{"formula": "Sc5NiAu4", "sg": "P4/mmm", "xc": "DFT-r2SCAN", "average partial charge on scandium by Bader partitioning [e]": 1.62, "average partial charge on nickel by Bader partitioning [e]": -1.52, "average partial charge on gold by Bader partitioning [e]": -1.65}
{"formula": "In2GaSn", "sg": "P4/mmm", "xc": "DFT-r2SCAN", "imaginary dielectric function ε2 (interband only) at 0.5 eV": 95, "imaginary dielectric function ε2 (interband only) at 0.75 eV": 59, "imaginary dielectric function ε2 (interband only) at 1 eV": 45, "imaginary dielectric function ε2 (interband only) at 1.25 eV": 42, "imaginary dielectric function ε2 (interband only) at 1.5 eV": 46, "imaginary dielectric function ε2 (interband only) at 2 eV": 21}
{"formula": "PrCoC2", "sg": "Cc", "xc": "DFT-r2SCAN", "M_tot (excl. 4f) [μB per formula unit]": 0.00}
{"formula": "Fe2LaB2", "sg": "I4/mmm", "xc": "DFT-r2SCAN", "atomic volume [Å^3/atom]": 13.7}
{"formula": "EuB6", "sg": "Pm-3m", "xc": "DFT-r2SCAN", "shortest B–B distance [Å]": 1.67, "distance between the nearest europium and boron atoms [Å]": 3.05}
{"formula": "Ti6C3ON2", "sg": "C2/m", "xc": "DFT-r2SCAN", "distance between the nearest titanium and carbon atoms [Å]": 2.08, "distance between the nearest titanium and nitrogen atoms [Å]": 2.14, "distance between the nearest titanium and oxygen atoms [Å]": 2.21}
{"formula": "BiLa4Sb2P", "sg": "P2/m", "xc": "r2SCAN+rVV10", "Bi-site Vzz [×10²¹ V/m²]": -1.67, "(Vxx − Vyy)/Vzz at the Bi site": 0.74, "magnitude of CQ(Bi) [MHz]": 17.0, "frequency of the uppermost Bi NQR line [MHz]": 2.71, "P-site Vzz [×10²¹ V/m²]": -0.28, "(Vxx − Vyy)/Vzz at the P site": 0.60}
{"formula": "NpBa2Na3Se6", "sg": "C2/m", "xc": "r2SCAN+rVV10", "atomic volume [Å^3/atom]": 29.3}
{"formula": "GdMo4C4", "sg": "I4/m", "xc": "DFT-r2SCAN", "ΔHf [eV per atom]": -0.26}
{"formula": "Sc6AgS4", "sg": "Cmcm", "xc": "DFT-r2SCAN", "hyperbolic bandwidth [eV]": 0.00, "average imaginary part of the interband relative permittivity (800–2500 nm)": 31}
{"formula": "Ta2Co2In", "sg": "P4/mbm", "xc": "DFT-r2SCAN", "imaginary dielectric function ε2 (interband only) at 3 eV": 22, "imaginary dielectric function ε2 (interband only) at 5 eV": 12}
{"formula": "Y2MgPdO6", "sg": "R-3", "xc": "DFT-r2SCAN", "mh* (ab plane) [m_e]": 1.9, "effective mass of holes in the c direction [m_e]": 2.2}
{"formula": "Ga3ZnRh4Sr2", "sg": "P-4m2", "xc": "DFT-r2SCAN", "resistivity × MFP, worst axis [×10⁻¹⁶ Ω m²]": 31.8}
{"formula": "Al3IrNb12", "sg": "Pmmm", "xc": "DFT-r2SCAN", "Drude plasma frequency [eV]": 2.94, "Fermi-surface rms average of vF [×10⁵ m/s]": 2.46, "ρ0 × λ [×10⁻¹⁶ Ω m²]": 15.0, "min. plasma freq. [eV]": 2.71, "maximum Drude plasma frequency [eV]": 3.14, "ρλ along the most favorable axis [×10⁻¹⁶ Ω m²]": 13.2}
{"formula": "NaBa3RuO6", "sg": "R-3c", "xc": "DFT-r2SCAN", "Na-site Vzz [×10²¹ V/m²]": -1.76, "(Vxx − Vyy)/Vzz at the Na site": 0.00, "magnitude of CQ(Na) [MHz]": 4.42, "frequency of the uppermost Na NQR line [MHz]": 2.21, "Ba-site Vzz [×10²¹ V/m²]": -13.4, "(Vxx − Vyy)/Vzz at the Ba site": 0.71}
{"formula": "Ga2Fe3Y", "sg": "P6/mmm", "xc": "DFT-r2SCAN", "occupation n_4p per Ga atom": 2.5, "centroid of the occupied Ga 4p PDOS (EF = 0) [eV]": -3.18}
{"formula": "C6H8Cl4N4Pt", "sg": "C2/c", "xc": "r2SCAN+rVV10", "average Bader volume of Pt [Å^3]": 13.6, "average Bader volume of C [Å^3]": 10.3, "average Bader volume of N [Å^3]": 12.2, "average Bader volume of H [Å^3]": 5.2, "average Bader volume of Cl [Å^3]": 30.2}
{"formula": "CuPtHfMg", "sg": "F-43m", "xc": "DFT-r2SCAN", "unscreened Drude plasma frequency ħω_p [eV]": 5.23, "lowest plasmon excitation energy [eV]": 13.67, "Q_LSP (−ε′/ε″) at 633 nm": 0.51, "solar absorptivity of the opaque material [%]": 40, "daylight transmittance of a 10 nm film [%]": 47, "average imaginary part of the interband relative permittivity (800–2500 nm)": 33}
{"formula": "CrTmO4", "sg": "I4122", "xc": "r2SCAN+U", "me* (DOS) [m_e]": 6.0, "effective conduction band density of states (300 K) [per cm³]": 3.7e+20, "energy separation to the next conduction band of the same spin [eV]": 0.27, "spin splitting between the conduction band edges [eV]": 0.66, "hole effective mass [m_e]": 4.7, "valence-band density-of-states effective mass [m_e]": 7.4}
{"formula": "SnIn5La6", "sg": "Cmmm", "case": "119Sn Mössbauer spectroscopy", "xc": "DFT-r2SCAN", "δIS (Sn, rel. to CaSnO3 or SnO2) [mm/s]": 2.06, "Mössbauer quadrupole splitting of tin [mm/s]": -0.20, "Sn-site Vzz [×10²¹ V/m²]": 2.40, "(Vxx − Vyy)/Vzz at the Sn site": 0.29}
{"formula": "PtNi", "sg": "P1", "xc": "DFT-r2SCAN", "magnitude of ms(Pt) with SOC [μB]": 0.31, "total spin moment M_spin with spin–orbit coupling (SOC) [μB per formula unit]": 1.18}
{"formula": "Pu3AgK2O12", "sg": "R-3m", "xc": "r2SCAN+U", "average Bader volume of K [Å^3]": 21.0, "average Bader volume of Ag [Å^3]": 18.8, "average Bader volume of Pu [Å^3]": 13.1, "average Bader volume of O [Å^3]": 15.4}
{"formula": "ReZnSr2O6", "sg": "I4/m", "xc": "DFT-r2SCAN", "resistivity × MFP, worst axis [×10⁻¹⁶ Ω m²]": 91.0, "transport spin polarization [%]": 100}
{"formula": "Ni3Ge2", "sg": "Cmcm", "xc": "DFT-r2SCAN", "color coordinate L*": 78, "a* value": 0.00, "b*": 3, "C* value in CIELAB color space": 3}
{"formula": "C24H24Cl6Sb", "sg": "P-1", "xc": "r2SCAN+rVV10", "occupation n_2p per C atom": 3.1, "occupation n_5s per Sb atom": 1.1, "centroid of the occupied Sb 5s PDOS (EF = 0) [eV]": -10.99, "occupation n_5p per Sb atom": 2.2, "occupation n_1s per H atom": 0.7, "centroid of the occupied H 1s PDOS (EF = 0) [eV]": -5.57}
{"formula": "delafossite CuSmO2", "xc": "DFT-r2SCAN", "magnitude of CQ(O) [MHz]": 2.98, "frequency of the uppermost O NQR line [MHz]": 0.895}
{"formula": "PbLi2GeO4", "sg": "Pmn21", "xc": "DFT-HSE06", "calculated band-gap energy [eV]": 4.41}
{"formula": "ReP3", "sg": "Pnma", "xc": "DFT-r2SCAN", "energy spacing of the two uppermost valence bands [eV]": 0.00}
{"formula": "Au5Cu4Pt", "sg": "P4/mmm", "xc": "DFT-r2SCAN", "K0 [GPa]": 168}
{"formula": "Cs2As2O5", "sg": "P1", "xc": "DFT-r2SCAN", "ΔHf [eV per atom]": -1.63}
{"formula": "MoPaCr2O8", "sg": "C2", "xc": "r2SCAN+U", "occupation n_3d per Cr atom": 4.1, "VBM-referenced center of mass of the occupied Cr 3d partial DOS [eV]": -2.68, "occupation n_6d per Pa atom": 1.5, "VBM-referenced center of mass of the occupied Pa 6d partial DOS [eV]": -4.93, "occupation n_5f per Pa atom": 1.5, "VBM-referenced center of mass of the occupied Pa 5f partial DOS [eV]": -3.21}
{"formula": "BaAg5S4", "sg": "P-1", "xc": "r2SCAN+rVV10", "ΔHf [eV per atom]": -0.48}